DFT results

RPBE//r2SCAN+rVV10 gives the reaction Al* + 3 F* + 2 PMe3(g) → Al vacancy + AlF3(PMe3)2(g) at a top Al atom (originally bonded to 5 F) on α-AlF3(01-12), five-coordinated site (cell area 1.92 nm²) (remark: not checked against measurements) an overall energy of reaction per atom etched of 1.63 eV. RPBE//r2SCAN+rVV10 gives the reaction Hf* + 4 F* + H(Me2amd)(g) → Hf vacancy + HfF3(Me2amd)(g) + HF(g) (Me2amd = N,N'-dimethylacetamidinate) at a top Hf atom (originally bonded to 5 F and 1 O) on amorphous HfO2 with 6.7 F per nm² (1.19 nm² cell) (remark: r2SCAN+rVV10 missed its lab check on which materials etch; one patch of a glass that a learned potential made; the surface is metastable, as it has a lower form) an overall energy of reaction per atom etched of 1.97 eV. ωB97M-V//r2SCAN+rVV10 gives the reaction Ga* + 3 F* + HI(g) → Ga vacancy + GaF2I(g) + HF(g) at a top Ga atom (originally bonded to 5 F) on (01-12) GaF3 at the fivefold site (cell area 2.01 nm²) (remark: r2SCAN+rVV10 missed its lab check on which materials etch) an overall energy of reaction per atom etched of 3.90 eV. rev-vdW-DF2//r2SCAN+rVV10 predicts that the etch reaction HfF4(s) + Hacac(g) → HfF3(acac)(g) + HF(g) of bulk HfF4 [C2/c] (remark: only r2SCAN+rVV10 has a lab check's verdict) has an overall energy of reaction per atom etched of 1.80 eV. rev-vdW-DF2//r2SCAN+rVV10 predicts that the etch reaction LaF3(s) + 2 HNMe2(g) → LaF(NMe2)2(g) + 2 HF(g) of crystalline LaF3 [P-3c1] (remark: only r2SCAN+rVV10 has a lab check's verdict) has an overall energy of reaction per atom etched of 6.88 eV. rev-vdW-DF2//r2SCAN+rVV10 gives the reaction Al* + 3 HCl(g) + CO(g) → Al vacancy holding 3 H + AlCl3(CO)(g) at a top Al atom (originally bonded to 3 O) on bare a-Al2O3 (cell area 1.11 nm²) (remark: not checked against measurements; one patch of a glass that a learned potential made) an overall energy of reaction per atom etched of -2.45 eV. ωB97M-V//r2SCAN+rVV10 gives the reaction Zr* + 4 F* + 2 Si(CH3)3(OCH3)(g) → Zr vacancy + ZrF2(OCH3)2(g) + 2 SiF(CH3)3(g) at a top Zr atom (originally bonded to 6 F) on β-ZrF4 (100) surface (cell area 1.54 nm²) (remark: r2SCAN+rVV10 missed its lab check on which materials etch) an overall energy of reaction per atom etched of 3.24 eV. ωB97M-V//r2SCAN+rVV10 predicts that the reaction Zr* + 4 F* + NH3(g) → Zr vacancy + ZrF4(NH3)(g) at a top Zr atom (originally bonded to 6 F) on β-ZrF4 (-111) surface (cell area 1.80 nm²) (remark: not checked against measurements) has an overall energy of reaction per atom etched of 1.69 eV. ωB97M-V//r2SCAN+rVV10 predicts that the reaction Zr* + 4 F* + 4 Si(CH3)3(OCH3)(g) → Zr vacancy + Zr(OCH3)4(g) + 4 SiF(CH3)3(g) at a top Zr atom (originally bonded to already come out onto the surface, 6.4 Å from its site, and has 6 F) on fluorinated monoclinic ZrO2(-111), with 18.0 F per nm² (in a rebuilt form of the surface, 1.33 nm² cell) (remark: r2SCAN+rVV10 missed its lab check on which materials etch; the surface has many rebuilt forms, and lower ones may exist; the surface is metastable, as it has a lower form) has an overall energy of reaction per atom etched of 2.31 eV.